Computed values

## tetragonal AlRu2Ge (#123)
DFT-r2SCAN results
colour parameter L*: 67
a* value: -1
b* coordinate in CIELAB colour space: -11
CIELAB chroma C*: 11

## orthorhombic Ni2MgP (#63)
DFT-r2SCAN results
colour parameter L*: 76
a* value: -1
b* coordinate in CIELAB colour space: 12
CIELAB chroma C*: 12

## ScCo2 (P63/mmc)
DFT-r2SCAN results
colour parameter L*: 82
a* value: 0.00
b* coordinate in CIELAB colour space: 2
CIELAB chroma C*: 2

## BaNiCuAl5 (Imm2)
DFT-r2SCAN results
colour parameter L*: 80
a* value: -1
b* coordinate in CIELAB colour space: -1
CIELAB chroma C*: 1

## orthorhombic Zn2Au3Ba2 (#63)
DFT-r2SCAN results
colour parameter L*: 80
a* value: 2
b* coordinate in CIELAB colour space: 4
CIELAB chroma C*: 4

## tetragonal Pd5ScB (#123)
DFT-r2SCAN results
colour parameter L*: 76
a* value: -2
b* coordinate in CIELAB colour space: -7
CIELAB chroma C*: 7

## rhombohedral RhPd3Te6 (#146)
DFT-r2SCAN results
colour parameter L*: 81
a* value: -2
b* coordinate in CIELAB colour space: 0.00
CIELAB chroma C*: 2

## HfRhCu4 (F-43m)
DFT-r2SCAN results
colour parameter L*: 79
a* value: -2
b* coordinate in CIELAB colour space: -3
CIELAB chroma C*: 4

## cubic Zn2TiHf (#225)
DFT-r2SCAN results
colour parameter L*: 77
a* value: 2
b* coordinate in CIELAB colour space: 2
CIELAB chroma C*: 2

## orthorhombic Mo5V6Nb (#65)
DFT-r2SCAN results
colour parameter L*: 82
a* value: -2
b* coordinate in CIELAB colour space: 3
CIELAB chroma C*: 4

## tetragonal Al7CuLaCa (#99)
DFT-r2SCAN results
colour parameter L*: 83
a* value: 0.00
b* coordinate in CIELAB colour space: 0.00
CIELAB chroma C*: 0.00

## orthorhombic Sc2YLa (#65)
DFT-r2SCAN results
colour parameter L*: 82
a* value: 0.00
b* coordinate in CIELAB colour space: 2
CIELAB chroma C*: 2